| compound | space group | system | theory | avg. 1NN radial relaxation around the defect (+ outward, − inward) [Å] | maximum atomic displacement in the host lattice [Å] |
|---|---|---|---|---|---|
| Ge3Si | P3m1 | neutral Ge vacancy (site 5 of 6), 32-atom cell | PBEsol | -0.329 | 0.353 |
| hexagonal WMoSe₂S₂ | P6̄m2 | neutral W-on-Se antisite defect (W_{Se}), 24-atom cell | rev-vdW-DF2 | -0.053 | 0.072 |
| trigonal ScInN₂ | P3m1 | neutral Sc-on-In antisite defect (Sc_{In}), 36-atom cell | PBEsol | -0.064 | 0.122 |
| CsCl-type AuMg | - | neutral Mg-on-Au antisite defect (Mg_{Au}), 32-atom cell | PBE | 0.113 | 0.158 |
| monoclinic NbMoSe₄ | Cm | neutral Nb-on-Mo antisite defect (Nb_{Mo}), 36-atom cell | PBE+D3(BJ) | 0.035 | 0.079 |
| trigonal trimagnesium diantimonide | - | neutral Sb-site vacancy (V_{Sb}), under -1.5% of biaxial strain in the (0001) plane, 45-atom cell | PBEsol | -0.070 | 0.554 |
| tetragonal HfTaSi₂ | P4/mmm | neutral Hf-on-Ta antisite defect (Hf_{Ta}), 32-atom cell | r²SCAN | 0.039 | 0.039 |
| Zr2CSe | R-3m | neutral C vacancy, 28-atom cell | PBEsol | 0.061 | 0.061 |
| cubic CdHg₃Te₄ | P4̄3m | neutral Hg-site vacancy (V_{Hg}), 32-atom cell | r²SCAN | -0.256 | 0.257 |
| rhombohedral perovskite lanthanum gallium oxide | - | neutral La-on-Ga antisite defect (La_{Ga}), 30-atom cell | PBEsol | 0.224 | 0.685 |
| Ni4InSb | P-6m2 | neutral Ni vacancy (next to 2 In, 6 Ni and 3 Sb), 36-atom cell | PBE | -0.037 | 0.140 |
| Ti4Al2CN | P-3m1 | neutral C vacancy, 32-atom cell | PBE | 0.065 | 0.065 |
| trigonal TaNbCN | P3m1 | neutral Ta-on-Nb antisite defect (Ta_{Nb}), 36-atom cell | PBEsol | -0.007 | 0.071 |
| rhombohedral CoNi | R3̄m | neutral Ni-site vacancy (V_{Ni}), 32-atom cell | r²SCAN | -0.030 | 0.034 |
| tetragonal InAlP₂ | P4̄m2 | neutral P-on-Al antisite defect (P_{Al}), 32-atom cell | PBEsol | 0.027 | 0.036 |
| orthorhombic SrCaGe | Pnma | neutral Ge-site vacancy (V_{Ge}), 24-atom cell | PBE | 0.048 | 0.150 |